1. wurtzite-structure GaN containing 16.7 at.% calcium and 8.33 at.% niobium relative to total cations, σ = 0, single SQS configuration, Ga36Ca8Nb4N48: r2SCAN+rVV10 mean Z*⊥(N), perpendicular to c -2.74 e, mean Z*zz of N (z ∥ c) -2.85 e
2. wurtzite-structure GaN containing 8.33 at.% zinc and 8.33 at.% silicon relative to total cations, (0001) film, εxx = εyy = +2%, single SQS cell (Ga40Zn4Si4N48): r2SCAN+rVV10 mean Z*⊥(N), perpendicular to c -2.66 e, mean Z*zz of N (z ∥ c) -2.77 e
3. wurtzite-structure AlN containing 8.33 at.% magnesium and 4.17 at.% tantalum relative to total cations, σ = 0, single SQS configuration, Al42Mg4Ta2N48: r2SCAN+rVV10 mean Z*⊥(N), perpendicular to c -2.54 e, mean Z*zz of N (z ∥ c) -2.71 e
4. wurtzite Al0.67Sc0.33N with substitutional Mg (4.17% of cations) and substitutional O (4.17% of anions), σ = 0, single SQS configuration, Al30Sc16Mg2N46O2: r2SCAN+rVV10 mean Z*⊥(N), perpendicular to c -2.75 e, mean Z*zz of N (z ∥ c) -2.92 e, mean Z*⊥(O), perpendicular to c -2.25 e, mean Z*zz of O (z ∥ c) -2.54 e